Calculated properties

Within HSE06-D3(BJ)//r2SCAN+rVV10 with a CCSD(T) cluster correction, the etch step (*O)SiF3 + H2O(g) → *OH + SiF3(OH)(g) (H2O breaking the last Si-O back bond; once the site has reacted with 3 HF) on dehydroxylated α-quartz SiO2(0001) with siloxane bridges (1.44 nm² cell) (remark: r2SCAN+rVV10 missed its lab check on barriers) is found to have an activation barrier (from the adsorbed state) of 1.51 eV, a transition-state energy (relative to the separated reactants) of 0.96 eV and a reverse barrier (from the adsorbed products) of 1.35 eV.